Calculated properties

vdW-DF-cx predicts that TiMoCu<sub>6</sub> (space group P4/mmm) has a calculated band gap of 0.00 eV. PBEsol predicts that Rb<sub>2</sub>NaP (space group P6<sub>3</sub>/mmc) (+1.5% (0001) biaxial strain, out-of-plane dimension fixed) has a calculated band gap of 0.25 eV. PBEsol gives Ge<sub>3</sub>SnO<sub>8</sub> (space group P2/m) a calculated band gap of 1.17 eV. HSE06 predicts that Mg<sub>5</sub>ZnTe<sub>6</sub> (space group P-31m) (+2% [0001] uniaxial strain, lateral dimensions fixed) has a calculated band gap of 0.54 eV.